First-principles data

[r2SCAN with semicore states] amorphous InGaZnO4 quenched at 3 K/ps, In atom (bonded to 6 O at 2.12 to 2.24 Å), defect-free, quenched sample 4 (remark: such values missed their lab check, which had only other elements; a learned potential made the glass): ¹¹⁵In C_Q = 107 MHz
[HSE06 on r2SCAN geometries] amorphous In-Ga oxide (In:Ga = 1:1), In atom (bonded to 6 O; 3.80 Å from the defect) at an O vacancy holding one H (charge +1; as H on metal; the missing O was bonded to 3 In and 1 Ga; nearest metals Ga at 1.8 Å, In at 2.3 Å, In at 2.4 Å, Ga at 3.2 Å and In at 3.3 Å) (remark: such values missed their lab check, which had only other elements; a learned potential made the glass): ¹¹⁵In C_Q = -207 MHz